Calculations on NaCl-type MgTe with r²SCAN yield a directionally averaged lattice thermal conductivity κ$_L$ at 300 K of 4.927 W/m-K and a Tr(κ$_L$)/3 at 300 K with zero isotopic mass variance of 5.011 W/m-K.
With GGA-PBEsol, we obtain for tetragonal KMgSb (potassium magnesium antimonide) (#129) a directionally averaged lattice thermal conductivity κ$_L$ at 300 K of 3.262 W/m-K, a lattice thermal conductivity perpendicular to the c axis at 300 K of 4.185 W/m-K, a lattice thermal conductivity κ$_L$ along c at 300 K of 1.416 W/m-K and a Tr(κ$_L$)/3 at 300 K with zero isotopic mass variance of 3.325 W/m-K.